| crystal | symmetry | method | mean Sb-site bond distance (CN = 4) [angstrom] |
|---|---|---|---|
| In2Al2SbAs3 | Cm | r²SCAN | 2.710 |
| SrSb2O4 | C2/m | r2SCAN+D3(BJ) | 2.081 |
| SbGa3N3As | Cm | r²SCAN | 2.340 |
| Zn2HgSbI3 | Pm | r²SCAN | 2.620 |
| Al4NPSb2 | Pm | r²SCAN | 2.651 |
| CaSbO2Cl | P2_1/m | r²SCAN | 2.105 |
| In2AlGaN3Sb | Cm | r²SCAN | 2.737 |
| Ga2AlSbTe3 | Cm | r²SCAN | 2.664 |
| InGaAl2Sb3As | Cm | r²SCAN | 2.702 |
| GaAl3Sb4 | Pm | GGA-PBEsol | 2.665 |
| Sb3GaS4Te2 | Cm | r²SCAN | 2.855 |
| In3AlSb2As2 | C2 | r²SCAN | 2.783 |